Simulation summary

Within ωB97M-V/C-PCM//B3LYP-D4, the NH$_{3}$-aided breaking of the Si-Si bond by H2O under aqueous conditions in silicon modeled as the cluster Si(SiH$_{3}$)$_{2}$(OH)-SiH$_{3}$ (3 further explicit waters, etchant at 1 mol/L, direct path with no adduct) (remark: this method missed its lab check) is found to have a Gibbs free energy barrier at 25 °C (largest rise from the reactants or any preceding minimum) of 64.9 kJ mol⁻¹ and a log10 of the Eyring rate constant per bond (s⁻¹) at 25 °C and 1 M etchant of 1.4.